Calculations on CsCl-type CoFe (+0.8% [001] uniaxial strain) with HSE12s yield a calculated band gap of 0.0 eV. Experimentally, unstrained CoFe (phase not stated) has a band gap of 0 eV (metallic, no gap). With HSE06, we obtain for Tl2YBiS4 in P2/m a calculated band gap of 1.4 eV. With SCAN, we obtain for trigonal Al$_{3}$Ga$_{3}$N$_{4}$Sb$_{2}$ in P3m1, trigonal a calculated band gap of 0.0 eV. With LDA, we obtain for tetragonal FePdSb in P4/nmm, tetragonal (90° spiral magnetic order) a calculated band gap of 0.0 eV. Calculations on trigonal Co$_{3}$Ga$_{2}$Mn in P$\bar{3}$m1, trigonal (+1.2% [1$\bar{1}$00] uniaxial strain) with r2SCAN yield a calculated band gap of 0.0 eV. With HSE03, we obtain for trigonal Mg$_{5}$P$_{4}$Sr in P$\bar{3}$m1, trigonal (strained +2.25% in shear between [11$\bar{2}$0] and [0001]) a calculated band gap of 1.7 eV. Calculations on orthorhombic Bi$_{2}$O$_{6}$Te in Cmce, orthorhombic (+2% [010] uniaxial strain) with r2SCAN+D4 yield a calculated band gap of 2.0 eV. Calculations on cubic O$_{6}$Sr$_{2}$TaZr in Fm$\bar{3}$m, cubic with HSEsol+SOC yield a calculated band gap of 0.0 eV. With HSE06, we obtain for Zn4AlGaO7 in P63/mmc (+3% biaxial strain in the (0001) plane, other dimensions held) a calculated band gap of 2.9 eV. Calculations on orthorhombic AgAl$_{8}$Co$_{3}$Ir$_{2}$Ni$_{2}$ in Amm2, orthorhombic (at the lattice parameters of Ir$_{2}$AgPt$_{3}$Ni$_{2}$Al$_{8}$) with PBEsol yield a calculated band gap of 0.0 eV. Calculations on chalcopyrite cadmium germanium arsenide in I$\bar{4}$2d, tetragonal (at 0.5 GPa) with GW (G0W0@HSE06) yield a calculated band gap of 0.7 eV. Measurements on CdGeAs2 (I-42d) at ambient pressure find a band gap of 0.53 eV (0 K). With r2SCAN+D3(BJ), we obtain for trigonal Mo$_{3}$NbS$_{2}$Se$_{6}$ in P3m1, trigonal a calculated band gap of 0.0 eV.